Calculated properties

Calculations on the (001) facet of TaPt₂ (Cmcm) (slab thickness = 11.8 Å) with hybrid DFT (HSE06) (remark: doubtful: it includes the strain energy of another functional's geometry) yield a surface energy per unit area of 2.04 J m-2.